Computed values

crystal, symmetry, case, theory, remark, result, experiment
rhombohedral ordered Mg0.2Zn0.8O, R-3m, "V_Mg⁰, 40-atom cell, from the pure elements", PBEsol+D3(BJ), doubtful: it includes the strain energy of another functional's geometry, formation energy 7.42 eV, -
monoclinic Cd2HgTe4Zn, C2, -, DFT-PBE, -, volume 34.6 Å³/atom, -
HfNiSi2, Pmn21, -, PET-OMat-S (machine-learned potential), without LO-TO splitting, highest zone-center phonon 398 cm-1, -
MnP-type PdSi, Pnma, "(010) surface, 5.2 Å film", DFT-PBE, -, work function 4.56 eV, -
2H-SSeW, -, "ultrathin sheet, 1 layer", PBE+D3(BJ), -, hole mass (harmonic mean over directions) 0.469 m_e, -
rhombohedral Sb, R-3m, "(11-20) surface, 10.9 Å film", PBEsol+D3(BJ), doubtful: it includes the strain energy of another functional's geometry, surface energy 0.83 J/m2, -
IrWO5, Pm, -, DFT (r2SCAN), -, density of states within about 0.4 eV of the Fermi level 0.246 states/eV per atom, -
trigonal ordered Hg0.5Zn0.5Se, P3m1, "(11-20)-oriented surface, 8.3 Å film", DFT-PBE, -, ionization potential 5.61 eV, -
rhombohedral NiPdSi4, R-3m, -, DFT-PBEsol, -, volume 14.5 Å³/atom, -
NaSmS2, R-3m, -, DFT (LDA), -, volume 22.0 Å³/atom, -
triclinic Ge4SSnTe4, P1, "V_Te⁰ (site 2 of 4), 30-atom cell", rVV10, -, mean outward shift of the defect site's first shell of neighbours -0.376 Å; largest shift of a host atom 0.510 Å, -
trigonal MoSSe3W, P3m1, "S_W⁰, 24-atom cell", r2SCAN+rVV10, "doubtful: the moment doesn't fit the electron count, so bands are partly filled on this k-mesh", net spin moment of the cell 0.875 μB; largest spin moment on one atom 0.119 μB, -
α-LiAlO2, R-3m, "(11-20) surface, 4.2 Å film", MACE-MPA-0 (machine-learned potential), -, surface energy 2.08 J/m2, -
1T-PtSe2, P-3m1, "sheet, 4 layers", DFT-PBE, doubtful: it includes the strain energy of another functional's geometry, cleavage energy -0.16 J/m2, -
Bi3AsSe6, Cm, "sheet, 1 layer", PBE+D3(BJ), doubtful, ionization potential 5.71 eV, -
tetragonal ordered Cs0.5Rb0.5F, P4/mmm, -, PBE+D3(BJ), -, volume 25.6 Å³/atom, -
monoclinic NbO8TaY2, C2, "N_O (site 4 of 4), 1 in 16", rVV10, -, net spin moment of the cell 1 μB; largest spin moment on one atom 0.478 μB, -
monoclinic AlAsPTl, Pm, "(010)-oriented surface, 6.2 Å film", PET-OMat-S (machine-learned potential), -, surface energy 0.47 J/m2, -
monoclinic S2SeTi3, Cm, "Hf_Ti (next to 3 S and 3 Se), 1 in 18", DFT-PBEsol, -, lattice constant a 8.662 Å; lattice constant b 3.281 Å; lattice constant c 6.544 Å; mean distance from the doped site to its 6 nearest neighbours 2.545 Å; change in volume per atom 1.065 %, -
t-HfO2, -, "(100)-oriented surface, 7.1 Å film", HSE06@PBE, -, electron affinity 1.49 eV, HfO2 (phase not stated): electron affinity 2.5 eV
L12-ordered Fe3Pt, -, "V_Fe⁰, 32-atom cell", DFT-PBEsol, -, mean outward shift of the defect site's first shell of neighbours -0.048 Å; largest shift of a host atom 0.070 Å, -
monoclinic HfO5W, Cc, -, CHGNet 0.3.0+D3(BJ) (machine-learned potential), -, bulk modulus 91 GPa, -
rhombohedral Al4C3, R-3m, -, DFT-PBEsol, -, theoretical smallest direct gap 1.928 eV, -
orthorhombic CoGePtSi, Pmc21, "(010)-oriented surface, 6.0 Å film", optB88-vdW, -, density of states within about 0.2 eV of the Fermi level 0.547 states/eV per atom, -
TiHfCN, R3m, "(11-20) surface, 9.4 Å film", DFT-PBEsol, -, work function 3.41 eV, -
tetragonal WSi2, I4/mmm, -, DFT-PBEsol, -, density of states within about 0.2 eV of the Fermi level 0.086 states/eV per atom, -
ThCr2Si2-type Co2LaP2, I4/mmm, "V_La⁰, 25-atom cell, from the pure elements", DFT (r2SCAN), doubtful: it includes the strain energy of another functional's geometry, formation energy 3.69 eV, -
trigonal NbSSe3Ta, P3m1, "Sb_Ta, 1 in 4", vdW-DF-cx, doubtful: it includes the strain energy of another functional's geometry, substitution energy 3.58 eV, -
cubic ordered GaAs0.75P0.25, P-43m, "S_P, 1 in 4", PET-MAD-S 1.6+D3(BJ) (machine-learned potential), -, substitution energy -0.18 eV, -
tetragonal ordered Zr0.5Ti0.5O2, I-4m2, "(100)-oriented surface, 3.9 Å film", HSEsol, -, ionization potential 8.32 eV, -
cubic AlLuNiRe, F-43m, "(110)-oriented surface, 8.9 Å film", DFT-PBE, doubtful: it includes the strain energy of another functional's geometry, surface energy 1.02 J/m2, -
monoclinic Cd6S3Se2Te, Cm, -, PBE+D3(BJ), -, electron effective mass 0.08 m_e, -